beta-gallium oxide, oxygen-site nitrogen next to oxygen-site chlorine (N_O–Cl_O), charge +1, spin 1/2, on the O site with 3 Ga at a mean 1.91 Å and the O site with 3 Ga at a mean 1.87 Å, about C1 symmetry, nucleus: Ga with 3 O at 1.83 to 1.86 Å and 1 N at 1.90 Å, 1.9 Å from the atom with the most spin | PBEsol on HSE06 geometries | nuclear quadrupole coupling constant (NQCC) of gallium-69 14.0 MHz | net unpaired spin inside the atomic Voronoi polyhedron 0.000 electrons
gallium nitride, gallium-site rhenium (Re_Ga), charge +1, spin 1/2, about Cs symmetry, nucleus: Ga with 4 N at 1.92 to 2.00 Å, 3.1 Å from the atom with the most spin, mean of 4 alike | r²SCAN on HSE06 geometries | nuclear quadrupole coupling constant (NQCC) of gallium-69 19.3 MHz | net unpaired spin inside the atomic Voronoi polyhedron 0.012 electrons
4H-silicon carbide, silicon-on-carbon antisite defect next to silicon-site gallium (Si_C–Ga_Si), 4H polytype, charge 0, spin 1/2, on the hexagonal site of Si and the quasi-cubic site of C, about Cs symmetry, nucleus: Ga with 3 C at 1.95 to 1.96 Å and 1 Si at 2.29 Å, part of the defect, 2.29 Å from the atom with the most spin | HSE06 | nuclear quadrupole coupling constant (NQCC) of gallium-69 51.0 MHz | η_EFG 0.05 | net unpaired spin inside the atomic Voronoi polyhedron 0.159 electrons | site-projected net spin of p character (PAW sphere) 0.114 electrons | d-orbital spin population in the atom's PAW sphere 0.020 electrons
c-indium oxide, indium-site zinc next to indium-site gallium (Zn_In–Ga_In), charge 0, spin 1/2, on the In site with 6 O at a mean 2.18 Å and the In site with 6 O at a mean 2.19 Å, about C1 symmetry, nucleus: Ga with 6 O at 1.97 to 2.12 Å, part of the defect, 2.12 Å from the atom with the most spin | HSE06 (remark: a lower, rearranged state exists) | nuclear quadrupole coupling constant (NQCC) of gallium-69 15.6 MHz | η_EFG 0.85 | net unpaired spin inside the atomic Voronoi polyhedron -0.007 electrons | spin-up minus spin-down s occupation in the atom's PAW sphere -0.003 electrons | site-projected net spin of p character (PAW sphere) -0.005 electrons | d-orbital spin population in the atom's PAW sphere -0.001 electrons